First-principles data

According to PBEsol on HSE06 geometries, Ti on Si's site in diamond cubic Si (Fd-3m) (charge -1, spin 1/2, about D2d symmetry, nucleus: Si with 4 Si at 2.35 to 2.36 Å, 5.95 Å from the atom with the most spin, mean of 4 alike) (remark: sensitive to the k-mesh) has a net spin on the atom (in its Voronoi cell) of 0.002 electrons.
At the TASK on r2SCAN geometries level, Si (Fd-3m) with Te on 0.463% of the Si sites (2.3×10²⁰ cm⁻³) (periodic array of neutral dopants, at the undoped r2SCAN lattice, no spin-orbit coupling) (remark: not checked against measurements) shows a calculated band gap of the undoped host of 1.024 eV.
According to LAK on r2SCAN geometries, an O atom (neighbours Zn at 1.87 Å (which has 4 O), Zn at 1.92 Å (4 O), Zn at 1.94 Å (4 O), Zn at 2.14 Å (5 O); 2.47 Å from the defect) at interstitial H (charge -1; as H on metal; nearest metals Zn at 1.7 Å, Zn at 1.7 Å, Zn at 2.6 Å, Zn at 2.8 Å and Zn at 3.3 Å) in glassy InGaZnO₄ (remark: such values missed their lab check; a learned potential made the glass; usually not the lowest form at this charge; includes a lasting rearrangement of the glass) has a quadrupole coupling C_Q of ¹⁷O of 2.78 MHz and a field-gradient asymmetry η of 0.26.
At the ωB97M(2)//PBE0-D3(BJ) level, the gas-phase reaction SiCl2(OH2) → SiCl2 + H2O (remark: not checked against measurements) shows a bond dissociation enthalpy at 298 K of 44.8 kJ/mol.
At the r2SCAN-D4//ωB97X-D3(BJ) level, the dissociative attachment of a free electron to GeF₂ (gas phase, products GeF⁻ and F) (remark: not checked against measurements) shows a thermochemical threshold energy at 0 K of 4.53 eV.
According to r²SCAN, a native germanium interstitial (Geᵢ) in germanium (most stable configuration of each charge state) has an isotropic principal value of the elastic dipole (positive if it expands the crystal) (charge +2, Fermi level at the valence band top) of 11.4 eV.
At the LAK on r2SCAN geometries level, a Zn atom (neighbours O at 1.92, 1.94 and 2.04 Å; H at 1.84 Å; nearest metal Ga at 2.89 Å; 1.84 Å from the defect) at an O vacancy holding one H (charge 0; as H on metal; the missing O was bonded to 2 Ga and 2 Zn; nearest metals Ga at 1.6 Å, Ga at 1.7 Å, Zn at 2.1 Å, Zn at 2.4 Å and Zn at 2.9 Å) in amorphous gallium zinc oxide with an atomic Ga:Zn ratio of 1:1 (remark: a learned potential made the glass; this form is never the stable one in HSE06) shows a net s spin on the atom (in its PAW sphere) of 0.008 electrons, a net p spin on the atom (in its PAW sphere) of 0.013 electrons and a net d spin on the atom (in its PAW sphere) of 0.007 electrons.
At the r2SCAN ΔSCF on r2SCAN+rVV10 geometries level, a C atom (bonded to 3 H and C) of intact adsorbed EtOH on adsorbate-free Mo(110) (adsorbate coverage of 0.89 per nm²) (remark: not checked against measurements) shows a core-level C 1s binding-energy shift (relative to C bonded to 3 H and C in gaseous EtOH, after adding the adsorbate-free surface's work function) of -0.45 eV, an initial-state part of the C 1s shift (relative to C bonded to 3 H and C in gaseous EtOH, after adding the adsorbate-free surface's work function) of 1.56 eV and a final-state (screening) part of the C 1s shift (relative to C bonded to 3 H and C in gaseous EtOH, after adding the adsorbate-free surface's work function) of -2.01 eV.
At the RPBE//rev-vdW-DF2 level, the elementary step CHNH* + * → CNH* + H* on Ru(101̄1) shows an activation barrier from the adsorbed reactant of 0.78 eV.
According to r²SCAN, a Zn atom (bonded to 4 O; 3.21 Å from the defect) at interstitial H (charge -1; as a hydroxyl; nearest metals Zn at 2.3 Å, Zn at 2.3 Å, Zn at 2.6 Å, Zn at 2.7 Å and Zn at 2.9 Å) in amorphous indium zinc oxide with an atomic In:Zn ratio of 1:5 (remark: such values missed their lab check; a learned potential made the glass; it may ionize in a larger cell; metals trap two of the electrons, and in HSE06 such forms are almost never as stable as charge +1) has a quadrupole coupling C_Q of ⁶⁷Zn of 15.7 MHz and a field-gradient asymmetry η of 0.59.
According to HSE06 (relaxed in HSE06), an O vacancy in amorphous In-Ga-Zn oxide (In:Ga:Zn = 5:1:6) (mean over sites) (remark: a learned potential made the glass; not checked against measurements; the RPA puts such levels lower in energy; leaves out sites that trap nothing, so probably too deep for the whole film; some of its traps are shallow in r2SCAN, and may ionise in a larger cell) has a transition level below conduction band (+2/0) of -0.18 eV, a transition level below conduction band (+2/0, after any downhill hop at each charge) of -0.38 eV and a transition level below conduction band (+2/0, with both charges kept at one site) of -0.08 eV.
According to PBE0-D3(BJ), the gas-phase reaction MoCl5 + NH3 → MoCl4(NH2) + HCl has a magnitude of the transition state's imaginary frequency of 423 cm-1, a N-H distance in the transition state (breaking bond) of 1.492 Å, a Mo-Cl distance in the transition state (breaking bond) of 3.058 Å, a Cl-H distance in the transition state (forming bond) of 1.406 Å and a Mo-N distance in the transition state (forming bond) of 2.002 Å.
At the r2SCAN+rVV10 level, WCl₅-adsorbed hydroxylated m-HfO₂ (1̄11) surface, 2.3 bridging and 2.3 terminal OH groups/nm² (adsorbed without dissociation, 0.76/nm²) (remark: at best metastable, as a reacted form is lower in r2SCAN+rVV10; a bond of the surface opens) shows a shortest bond from adsorbate Cl to surface Hf of 2.68 Å, a shortest bond from adsorbate W to surface O of 1.78 Å, a shortest hydrogen bond (O-H···Cl, from the surface's H to the acceptor) of 2.10 Å and a largest change in W-Cl bond length on adsorption of 0.356 Å.
According to ωB97X-D3(BJ), gaseous AlHFCl⁻ (doublet, anion of: chlorofluorohydridoaluminium) has a Hirshfeld charge on the Al atom of 0.02 e, a Hirshfeld charge on the H atom of -0.23 e, a Hirshfeld charge on the F atom of -0.39 e, a Hirshfeld charge on the Cl atom of -0.40 e, a Hirshfeld spin population on the Al atom of 0.81 and a Hirshfeld spin population on the H atom of 0.08.
At the r2SCAN+rVV10 level, NEt3 adsorbed on bare monoclinic WO3(001) (adsorbed without dissociation, 0.92/nm²) shows a deformation energy of the surface of 0.44 eV, a deformation energy of the adsorbate of 0.38 eV, an interaction energy of the deformed adsorbate and surface of -1.69 eV and a nonlocal dispersion term of the adsorption energy of -0.61 eV.
According to PBEsol, polar orthorhombic (Pca21) ZrO₂ with Er on 6.25% of the cation sites and compensating vacancies on 1.56% of the O sites ((111) growth plane, +2% biaxial strain, disorder represented by a single quasi-random Zr₃₀Er₂O₆₃ supercell) (remark: not checked against measurements) has a mean static permittivity (at fixed strain) of 30.7, a static permittivity normal to the film (at fixed strain) of 29.7, a mean optical permittivity of 5.41, a static permittivity along the long axis a (at fixed strain) of 23.7, a static permittivity along b (at fixed strain) of 32.1 and a static permittivity along the polar axis c (at fixed strain) of 36.3.
According to r2SCAN on r2SCAN+rVV10 geometries, a C atom (bonded to 3 H and C) of intact adsorbed RuCpEt(CO)2 on non-crystalline Al₂O₃ carrying 7.2 OH per nm² of surface (adsorbate coverage of 0.90 per nm²) (remark: one small patch, and a learned potential made the glass; the surface is metastable, as it has a lower form) has a Bader charge of C (ground state) of -0.05 e, a Bader charge of C (with the core hole, counting its charge) of -1.11 e and an adsorbate's gain of Bader electrons with the core hole (which overstates the charge transfer) of 0.05.
At the TASK level, an O vacancy with an extra NH near the interface between amorphous InGaZnO₄ and its amorphous SiO₂ overlayer (structural model 2) (at a depth of 0.5 Å in amorphous InGaZnO₄ from interface 2) (remark: one site in one model; shallow levels aren't counted) shows a stable charge across the gap of amorphous InGaZnO4 of 0.00 e.
According to rev-vdW-DF2, the reaction CHNH* → CNH* + H* on W(110) has a C-H distance in the transition state (breaking bond) of 1.59 Å, a magnitude of the transition state's imaginary frequency (rigid slab) of 893 cm-1, a net Bader charge on the adsorbate in the transition state of -1.31 e and a zero-point correction to the forward barrier of -0.14 eV.
At the DD-PBE0 on HSE06 geometries level, C on Si's site next to a vacancy of O in alpha-quartz SiO2 (P3221) (charge +1, spin 1/2, about C1 symmetry) (remark: this charge is never the stable one) shows a net spin on all the C atoms of 0.02 electrons, a net spin on all the O atoms of 0.26 electrons and a net spin on all the Si atoms of 0.72 electrons.
According to rev-vdW-DF2, Hf(CH₃)₂(ads) on HfN(100) with Hf/N termination (remark: this method missed its lab check) has a formation energy (against Hf(s), CH4(g) and H2(g)) of 0.65 eV.
At the r2SCAN + T-matrix and Boltzmann transport level, nitrogen on the oxygen site (N_O) in monoclinic gallia (N off-center from the threefold O site adjoining two tetrahedrally coordinated Ga, charge state +1, direction-averaged, excluding scattering by free carriers) (remark: this method missed its lab check on dopants that give free carriers; the defect's scattering is probably a little low) shows a threshold defect concentration (lowering the lattice thermal conductivity at 300 K by 10%) of 9.2e+19 cm⁻³.
According to r²SCAN, a Zn atom (bonded to 4 O; 3.30 Å from the defect) at an O vacancy holding one H (charge +1; as H on metal; the missing O was bonded to 2 In and 2 Zn; nearest metals Zn at 1.7 Å, In at 2.5 Å, In at 2.7 Å, Zn at 2.8 Å and Ga at 3.1 Å) in amorphous In-Ga-Zn oxide (In:Ga:Zn = 5:1:3) (remark: not checked against measurements; a learned potential made the glass; includes a lasting rearrangement of the glass; without the cell's charged background, about 0.2 eV higher per unit of positive charge; with the core hole its sign may differ) has an initial-state Zn 1s binding-energy shift (relative to its element's mean in the defect-free film) of 0.08 eV and an initial-state Zn 1s binding-energy shift (relative to the same atom without the defect) of -0.57 eV.
At the LAK + Boltzmann transport with a constant relaxation time level, Pd₃Ga₇ (#229) (structure optimized with r2SCAN) (remark: the same calculation in r2SCAN missed its lab check on Hall coefficients for a constant mean free path; the mean Hall coefficient's sign depends on the scattering that is assumed) shows an ordinary weak-field Hall coefficient at 295 K (negative if electron-like) of -0.938 ×10⁻¹⁰ m³/C.
At the HSE06 on r2SCAN+rVV10 geometries level, Ba:HfO₂ in the antipolar Pbca phase, 3.12 cation% Ba, with compensating V_O on 1.56% of O sites (on a (001) polar-phase template at +2% epitaxial strain, in its own energetically favored orientation, one Hf₃₁BaO₆₃ quasirandom configuration) (remark: not checked against measurements) shows an energy relative to the polar Pca21 film of -21.7 meV per formula unit.
According to B3LYP-D4/C-PCM, the second intermediate in the aqueous cleavage of the Si-O bond of Si(OPO(OH)2)(OSiH3)2-OSiH3 (a cluster model of SiO2) by HF2⁻ (3 further explicit waters, etchant at 1 mol/L, associative path; at this point: adduct) has a Si-O distance (bond to the leaving group) of 1.944 Å, a Si-F distance (new bond) of 1.680 Å and an angle between the new bond and the bond to the leaving group of 177 degrees.
According to r²SCAN, an O atom (bonded to 2 In, 1 Ga and 1 Zn; 2.68 Å from the defect) at an O vacancy (charge +2; the missing O was bonded to 1 In and 2 Ga; nearest metals In at 2.1 Å, Ga at 2.6 Å, Ga at 2.7 Å, Zn at 3.2 Å and In at 3.3 Å) in amorphous phase of In-Ga-Zn-O with 2:1:1 cation stoichiometry (remark: such values missed their lab check; a learned potential made the glass) has a quadrupole coupling C_Q of ¹⁷O of -2.73 MHz and a field-gradient asymmetry η of 0.21.
According to transition-state theory on CCSD(T)//PBE0-D3(BJ), the gas-phase reaction SnMe(NMe2)3 + HF → SnF(NMe2)3 + CH4 (remark: not checked against measurements; the barrier from the reactants' complex may be much higher) has a log10 of the rate per molecule in s⁻¹ under 100 Pa of the co-reactant (200 °C) of -8.7, a log10 of the rate per molecule in s⁻¹ under 100 Pa of the co-reactant (300 °C) of -6.8 and a log10 of the rate per molecule in s⁻¹ under 100 Pa of the co-reactant (400 °C) of -5.4.
At the transition-state theory on optB88-vdW//r2SCAN+rVV10 level, the reaction SiMe3(NMe2) → SiC5H15N(H)* (in which the surface's O-H bond parts, with what it took from the surface in brackets; SiMe3(NMe2) = (dimethylamino)trimethylsilane) on GaN(0001) with 0.75 ML OH + 0.25 ML H₂O on the surface Ga atoms (lateral cell area 1.05 nm², under 10 Pa of gas) (remark: r2SCAN+rVV10 missed its lab check on sticking probabilities; no saddle was found; the polar slab has an unscreened field; the slab has a lower form) shows a log10 of the forward rate per site in s⁻¹, ignoring the reverse reaction (250 °C) of 4.3.
According to r2SCAN+rVV10, Ti(OiPr)4 adsorbed on β-Si3N4(0001) with 6.0 NH2 and 6.0 NH per nm² (adsorbed without dissociation, 0.67/nm²) (remark: not checked against measurements) has an adsorption energy (negative if bound) of -1.14 eV.
At the r2SCAN+rVV10 level, the reaction Si-CH3 + HCl → Si-Cl + CH4 of one molecule with one Si-CH3 bond in hydrogenated a-SiC containing 42 atom % H (Si₄₀C₄₄H₆₀ supercell) (at one 1.89 Å bond picked as typical, with the attacked Si bonded to 3 C and 1 Si, and the leaving C to 3 H and 1 Si at angles of 107°, 107° and 119° to the bond) (remark: the glass is a bond-switching model; the highest of 2 saddles) shows a zero-point correction to the transition-state energy (relative to the free gas and the empty glass) of 0.13 eV.
According to HSE06 on r2SCAN geometries, cubic In₂O₃ (Ia-3) doped with 1.9×10²¹ cm⁻³ H (4.17% of the O sites) (periodically doped with neutral impurities, r2SCAN cell parameters from before doping, excluding SOC) (remark: not checked against measurements) has a Fermi level above the conduction band edge (undoped host with as many electrons in rigid bands) of 1.708 eV and a density of states at the Fermi level (undoped host with as many electrons in rigid bands) of 2.3e+21 per eV per cm³.